Computed values

compound  case  functional  remark  thermodynamic threshold (T = 0 K) [eV]
gas-phase ion-pair formation e⁻ + HfF4(py) → HfF3(py)⁺ + F⁻ + e⁻  py: pyridine  r2SCAN-D4//ωB97X-D3(BJ)  not checked against measurements  8.90
the gas-phase dissociative electron attachment e⁻ + GeFCl3 → GeFCl2⁻ + Cl  -  B2GP-PLYP-D3(BJ)//ωB97X-D3(BJ)  not checked against measurements  0.04
dissociative electron capture by gaseous PBr₂ to give PBr⁻ and atomic bromine  -  B2GP-PLYP-D3(BJ)//ωB97X-D3(BJ)  not checked against measurements  1.43
gas-phase ion-pair dissociation e⁻ + TaFCl₃ → TaFCl₂⁺ + Cl⁻ + e⁻  -  PBE0-D3(BJ)//ωB97X-D3(BJ)  not checked against measurements  8.51
gas-phase dissociative ionization e⁻ + Si(CH2tBu)Cl3 → Si(CH2tBu)Cl2 + Cl⁺ + 2 e⁻  -  B2GP-PLYP-D3(BJ)//ωB97X-D3(BJ)  not checked against measurements  17.56
gas-phase dissociative electron attachment e⁻ + CuCp(CNMe) → CuCp⁻ + CNMe  CNMe: methyl isocyanide  r2SCAN-D4//ωB97X-D3(BJ)  not checked against measurements; a structure keeps a stray imaginary mode  1.64
electron-induced dipolar dissociation (DD) of an isolated Rh(PH₃) molecule into [PH₃]⁺ and Rh⁻  -  CCSD(T)//ωB97X-D3(BJ)  not checked against measurements; an atom's spin-orbit lowering may be too small  10.51
dissociative electron attachment to gas-phase CF₃CH₂OH forming OH⁻ and CF₃CH₂  parent molecule: 2,2,2-trifluoroethanol  PBE0-D3(BJ)//ωB97X-D3(BJ)  not checked against measurements  2.33